Computed values

When Y3Zn2Ga9 in Immm is calculated with r2SCAN meta-GGA, the plasma frequency is 4.34 eV, the vF,rms is 7.50 ×10⁵ m/s, the ρλ is 21.4 ×10⁻¹⁶ Ω m², the lowest plasma frequency ωp is 4.13 eV, the maximum Drude plasma frequency is 4.45 eV and the resistivity–mean free path product along the best axis is 19.4 ×10⁻¹⁶ Ω m².

When monoclinic C34H20 in C2 is calculated with r2SCAN+rVV10, the formation energy from the elements is 0.2 eV per atom.

We ran r2SCAN meta-GGA on orthorhombic HoPdGe in Imm2 and found that its electronic density of states at the Fermi level N(EF) is 0.36 per eV per atom.

When rhombohedral Au2BiAs in R-3m is calculated with HSE06 hybrid DFT, the theoretical band gap with SOC is 0.00 eV.

We ran r2SCAN meta-GGA on monoclinic Mg8PtAg2 in C2/m and found that its wavelength of the reflectance dip is 700 nm and its reflectance at the dip minimum is 69 %.

We ran r2SCAN meta-GGA on hexagonal Sc2Ni3Al in P63/mmc and found that its electronic density of states at the Fermi level N(EF) is 0.65 per eV per atom.

When orthorhombic Sr3Ca3Zn4 in Amm2 is calculated with r2SCAN meta-GGA, the Sr 4d contribution to N(EF) in states per eV per Sr atom is 1.05, the Ca 3d contribution to N(EF) in states per eV per Ca atom is 0.71 and the Zn 3d contribution to N(EF) in states per eV per Zn atom is 0.005.

When monoclinic Cs2Li2NpS4 in C2/m is calculated with r2SCAN+rVV10, the electron DOS effective mass is 10 m0, the effective conduction band density of states (300 K) is 7.9e+20 cm⁻³, the CB1–CB2 separation within the CBM spin channel is 0.01 eV, the valence-band hole effective mass is 5.2 m0, the density-of-states mass md* for holes is 5.6 m0 and the effective density of states in the valence band at 300 K is 3.3e+20 cm⁻³.